Calculated properties

Crystal; Symmetry; Theory; Density [g/cm³]; Energy above competing phases [meV/atom]; Cohesive energy [eV/atom]
RbAuO; I4/mmm; r²SCAN+rVV10; 7.08; -48; 3.43